Computed values

[PBEsol] Mg3Y3AgSi2 (P-62m): DOS near EF (about ±0.2 eV) = 0.340 states/eV per atom, Hill-averaged shear modulus GH = 51.35 GPa, Young's modulus (Voigt–Reuss–Hill average) = 125.3 GPa, elastic stiffness coefficient c11 = 134.0 GPa, elastic stiffness coefficient c12 = 29.66 GPa, elastic stiffness coefficient c13 = 57.84 GPa
[PBEsol] RbSr3ZnPAs2 (Pmm2): E_f = -0.6 eV atom⁻¹
[PBEsol] Ag2CuTaTe4 (P-42m) (remark: without LO-TO splitting): top zone-centre optical mode = 210 cm-1
[SevenNet-0 (machine-learned potential)] Ti3Ir2AuGa2Al (Amm2): lowest ω_opt(Γ) (< 0 if imaginary) = 55.12 cm-1